Simulation summary

- C dangling bond back-bonded to three Si atoms near the interface of SiO2 on the polar faces of 4H-SiC (model 3), 0.7 Å into the 4H-SiC from interface 2, the C face, (000-1), of 4H-SiC against SiO2, total charge +1, reaction: C-H → bare C + H in a nearby bond: HISS (remark: one path at one site in one model; the bonds that change differ from those named; the same calculation in HSE06 missed its lab check) energy of the initial state relative to the neutral passivated site alone and a hole at the valence edge of 4H-SiC 0.05 eV, energy of the transition state relative to the neutral passivated site alone and a hole at the valence edge of 4H-SiC 3.17 eV